tetragonal SnGaZn2Pd4 (No. 123) by PBEsol -> resistivity ρ at 300 K 16.7 uOhm cm
omega-Zr (P6/mmm) by r²SCAN -> resistivity ρ at 300 K 42.0 uOhm cm; vs expt.: Zr (hcp, P63/mmc): resistivity = 40 μΩ cm (293 K)
orthorhombic VW3 (No. 63) by PBEsol -> resistivity ρ at 300 K 4.6 uOhm cm
tetragonal PtLaMg (No. 129) by PBEsol -> resistivity ρ at 300 K 32.0 uOhm cm
orthorhombic TaTiN2 (No. 59), lattice parameters set to TiMoN2 values by r²SCAN -> resistivity ρ at 300 K 25.9 uOhm cm
hexagonal Au2B (No. 194), lattice parameters set to Pt2B values by PBEsol -> resistivity ρ at 300 K 10.7 uOhm cm
Mo2W7 (P-3m1) by PBEsol -> resistivity ρ at 300 K 6.0 uOhm cm
orthorhombic SnAgSr (No. 44) by r²SCAN -> resistivity ρ at 300 K 45.6 uOhm cm
orthorhombic NiCoGe2 (No. 26) by r²SCAN -> resistivity ρ at 300 K 34.6 uOhm cm
trigonal Al2GaN2P (No. 156), uniaxial strain ε = -0.75% along [11-20] by r²SCAN (remark: doubtful) -> resistivity ρ at 300 K 34.8 uOhm cm
tetragonal Ru2LiB2 (No. 127) by PBEsol -> resistivity ρ at 300 K 38.1 uOhm cm
hexagonal Cu2Ir3La (No. 191) by r²SCAN -> resistivity ρ at 300 K 42.7 uOhm cm
tetragonal Ti2W2Ta (No. 139), lattice parameters set to TaW2Mo2 values by PBEsol -> resistivity ρ at 300 K 34.5 uOhm cm
hcp Ag by PBEsol -> resistivity ρ at 300 K 2.0 uOhm cm; vs expt.: Ag (Fm-3m): resistivity = 1.62 μΩ cm (bulk)
rhombohedral Sc2TeS (No. 166) by PBEsol -> resistivity ρ at 300 K 55.6 uOhm cm
tetragonal AlWTaTi (No. 99) by PBEsol -> resistivity ρ at 300 K 45.0 uOhm cm